{"formula": "trigonal ordered In0.25Al0.75As0.5P0.5", "sg": "P3m1", "case": "-1% axial strain in the [11-20] direction", "xc": "PET-OMAD-S (machine-learned potential)", "energy relative to the unstrained structure [meV atom⁻¹]": 0.709, "σ_uniaxial (tensile > 0) [GPa]": -0.977}
{"formula": "rhombohedral Ag6Si", "sg": "R-3m", "xc": "GFN1-xTB (tight binding)", "lowest optical phonon frequency at Γ (imaginary shown as negative) [cm⁻¹]": 14.39}